DFT results

thermal atomic layer deposition of RhSi from Rh(CH2CHCH2)3 and then SiH4 on the silicon-terminated RhSi(011) surface (MnP structure, b < a < c) (doses: 10 Pa for 2 s then 100 Pa for 10 s, with 5 s purges) was studied in a mean-field microkinetic model on RPBE//rev-vdW-DF2 (worse than guessing on published processes) (remark: this model missed its lab check; growth from the precursor alone may be false; the precursor already loosens a ligand as it lands; the model has no sink for the precursor's carbon, so any that stays limits growth), where its T_low of the atomic layer deposition window, scanned from 50 to 400 °C equals 150 °C.

SrAuIn (Pnma) (r2SCAN structure, axes b < a < c) was studied in r2SCAN + spin-orbit coupling, where its specific Sharvin conductance, (001) plane equals 0.262 ×10¹⁵ S/m², its specific Sharvin conductance, (100) plane equals 0.199 ×10¹⁵ S/m², its specific Sharvin conductance, (010) plane equals 0.288 ×10¹⁵ S/m², its specific Sharvin conductance, (110) plane equals 0.273 ×10¹⁵ S/m², its specific Sharvin conductance, (101) plane equals 0.239 ×10¹⁵ S/m² and its specific Sharvin conductance, (011) plane equals 0.292 ×10¹⁵ S/m².

Al(CH3CH(CH2)CH3)3Cl(ad) → Al(CH3CH(CH2)CH3)3(ad) + Cl(ad) on RuAl(100) (Al-terminated) was studied in harmonic transition-state theory on r2SCAN+rVV10//rev-vdW-DF2 (remark: the same calculation in rev-vdW-DF2 missed its lab check on barriers), where its 200 °C forward rate constant, log10(k/s⁻¹) equals 2.9, its 300 °C forward rate constant, log10(k/s⁻¹) equals 4.8, its 400 °C forward rate constant, log10(k/s⁻¹) equals 6.0 and its 300 °C reverse rate constant per site at unit coverages, log10(k/s⁻¹) equals 5.4.

a substrate-free ZrO2 film 6 cation layers thick, cut parallel to the (101) plane of the tetragonal P42/nmc crystal (indexed on a 3.6 × 3.6 × 5.2 Å cell, bare, doped with 1 La for Zr and 1 interstitial H per 45 Å² cell, dopants in the outermost cation layer) was studied in r2SCAN+rVV10 (remark: this method missed its lab check), where its seg. energy w.r.t. mid-film (negative means favorable) equals -2.557 eV per La.

rutile TiO2 with 1 Al for Ti and 1 F for O in 8 formula units (lowest arrangement found, (110) film clamped to the lattice of IrO2, space group Cm) was studied in DD-PBE0 on r2SCAN+rVV10 geometries (remark: not checked against measurements), where its calculated E_gap equals 3.58 eV.

Within DD-PBE0 on r2SCAN+rVV10 geometries, Sc-doped rutile TiO2 with 2 Sc replacing Ti and 1 O vacancy per 8 formula units (lowest arrangement found, (110) film clamped to the lattice of RuO2, space group Imm2) (remark: not checked against measurements; for one orientation of the dopants) is found to have a calculated E_gap of 4.15 eV.

the reaction Al(N(CH3)2)F2* → AlF2* + N(CH3)2* on Al-terminated Al3Ti(110) was studied in optB88-vdW//rev-vdW-DF2 (remark: the same calculation in rev-vdW-DF2 missed its lab check), where its Ea from the adsorbed reactant equals 0.98 eV and its ETS relative to the gas-phase reactant equals -1.54 eV.

Within scalar-relativistic MP2, an isolated neutral Ne–Rb atom pair (lowest electronic state found, head-on collision, by centre-of-mass energy) (remark: not checked against measurements) is found to have a turning-point distance for a collision energy of 1000 eV of 0.4569 Å and a turning-point distance for a collision energy of 3000 eV of 0.2985 Å.